DFT results

Pt₃PdNi₄ in P4mm; MACE-MPA-0 (machine-learned potential); E_form: -0.06 eV per atom
Y₂CoAl₄Ge₂ in I4/mmm; GGA-PBEsol; average DOS within approximately ±0.2 eV of the Fermi level: 0.250 states/eV per atom
GaAl₃N₂P₂ (112̄0) surface in P3m1, 3.5-Å-thick slab; GAM; ionization energy: 5.72 eV
CaBi2O4 in C2/m, (001) surface, 12.2 Å film; WC; CBM depth below vacuum: 3.41 eV
LuOBr, two-dimensional (2D) nanosheet; WC; ionization energy: 7.08 eV
Ta2Nb4CN5 in C2/m, (100) surface, 16.9 Å film; r²SCAN; average nearest-neighbor distance ⟨dNN⟩: 2.163 Å; vertical distance between the film's topmost and bottommost nuclei: 15.39 Å; min. internuclear distance: 2.033 Å
TaMoSi₂C₄ in P3m1, molybdenum-site tungsten (WMo), 1 out of 4; r²SCAN+SOC; average DOS within approximately ±0.4 eV of the Fermi level: 0.332 states/eV per atom
Zr₂NiGe₂ (001) surface in C2/m, 8.5-Å-thick slab; LDA (remark: doubtful: it includes the strain energy of another functional's geometry); surface energy σ: 2.04 J/m^2